Hf(Sc) in orthorhombic Zn4NiSc (#51) (on 1 of 4 sublattice sites) was studied in AM05 (remark: doubtful: it includes the strain energy of another functional's geometry), where its ΔE_sub equals 0.41 eV.

In(Hg) in tetragonal HgS (#136) (on 1 of 16 sublattice sites) was studied in DFT (PBEsol) (remark: doubtful), where its ΔE_sub equals -0.60 eV.

Ti(In) in orthorhombic InAg2MgF7 (#74) (on 1 of 4 sublattice sites) was studied in r2SCAN+D3(BJ)-ATM, where its ΔE_sub equals -3.41 eV.

Within SOGGA, Ge(Al) in cubic SnAlV6 (#200) (on 1 of 4 sublattice sites) (remark: doubtful: it includes the strain energy of another functional's geometry) is found to have a ΔE_sub of -1.10 eV.

Zn(Cu) (site 1 of 3) in orthorhombic InCu5 (#65) (on 1 of 30 sublattice sites) was studied in HSE06 hybrid DFT, where its ΔE_sub equals -0.02 eV.

Within optB88-vdW, Ge(Si) in hexagonal PtY2Si3 (#191) (on 1 of 12 sublattice sites) (remark: doubtful: it includes the strain energy of another functional's geometry) is found to have a ΔE_sub of 0.35 eV.

Cl(F) in scheelite-type BiLiF4 (on 1 of 16 sublattice sites) was studied in DFT (PBEsol), where its ΔE_sub equals 2.39 eV.

Ge(Ni) in tetragonal Ni2ZrSi2 (#139) (on 1 of 10 sublattice sites) was studied in mBEEF (remark: doubtful: it includes the strain energy of another functional's geometry), where its ΔE_sub equals 2.14 eV.

Within PET-OMat-S (machine-learned potential), Mo substituting for Ti in beta-Ti3Au (Pm-3n) (1 in 24) is found to have a ΔE_sub of 0.40 eV.

Ge substituting for As in Cd3AsI3 (Pm) (1 in 4) was studied in PET-OMat-S (machine-learned potential), where its ΔE_sub equals 1.28 eV.

Within r2SCAN meta-GGA, La(Ca) (14-fold site) in rhombohedral Pd2Ca3 (#148) (on 1 of 18 sublattice sites) is found to have a ΔE_sub of -0.19 eV.

Within PET-MAD-S 1.6 (machine-learned potential), Sb substituting for Se in TiSnS3Se (Imm2) (1 in 6) is found to have a ΔE_sub of 1.56 eV.